Calculated properties

HISS+SOC predicts that ZrPd2Au (I4/mmm, No. 139) (external pressure of 20 GPa) has a calculated band gap of 0.00 eV.
MS1 predicts that MnRh2Al3 (P4/mmm, No. 123) (+1% equibiaxial strain in (110)) has a calculated band gap of 0.00 eV.